DFT results

Compound	Symmetry	Functional	Result
La5Ga4	C2/m	DFT-r2SCAN	shear modulus 21.9 GPa; Young's modulus 55.6 GPa; Poisson ratio 0.27; density 6.28 g/cm³; hydrostatic bulk modulus 32.5 GPa; universal anisotropy index 3.4
tetragonal Y2Mg2Ag	I4/mmm	DFT-r2SCAN	width of hyperbolic range 0.00 eV; mean interband ε2 from 800 to 2500 nm 35
orthorhombic Nb6WAl	Amm2	DFT-r2SCAN	calculated band gap with spin-orbit coupling 0.00 eV
tetragonal Ba3Cu2Fe2O5Se2	I4/mmm	DFT-r2SCAN	electron mass (in the ab plane) 13 m_e
hexagonal Sr3Ga2Al4	P-6m2	DFT-r2SCAN	states at the Fermi level per eV per atom of its element (Sr 4d) 0.35; states at the Fermi level per eV per atom of its element (Ga 4s) 0.003; states at the Fermi level per eV per atom of its element (Ga 4p) 0.34; states at the Fermi level per eV per atom of its element (Al 3p) 0.32
rhombohedral BaAu12Al6	R-3m	DFT-r2SCAN	states at the Fermi level 0.27 per eV per atom
RbAlF4	P4/mbm	DFT-r2SCAN	gap slope with pressure 114 meV/GPa; calculated gap slope with log volume -5.90 eV; calculated least direct gap slope with log volume -6.47 eV; hydrostatic bulk modulus 51.6 GPa
hexagonal Ba3Sr3As2P4	P-62m	r²SCAN+rVV10	mean Bader charge (Ba) 1.26 e; mean Bader charge (Sr) 1.44 e; mean Bader charge (As) -1.33 e; mean Bader charge (P) -1.36 e
cubic Na3BiO3	I-43m	r²SCAN shifted to the HSE06 gap	onset of direct absorption at 10 per μm 4.18 eV; direct absorption at 589 nm 0.00 per μm; efficiency of an ideal solar cell 0.5 μm thick by direct absorption 0.0 %
AgZn5Ga2	I4/mmm	DFT-r2SCAN	unscreened plasma energy of free electrons 9.45 eV; least unscreened plasma energy over polarisations 8.11 eV; lowest plasmon 12.37 eV; plasmonic quality −ε1/ε2 at 633 nm 1.8; sunlight absorbed by an opaque piece 14 %; daylight through a 10 nm film 13 %
cubic FeRhIrZn	F-43m	DFT-r2SCAN	interband ε2 (3 eV) 19; interband ε2 (5 eV) 6.6
monoclinic Y3Al4Sn2	C2/m	DFT-r2SCAN	mean interband ε2 from 800 to 2500 nm 23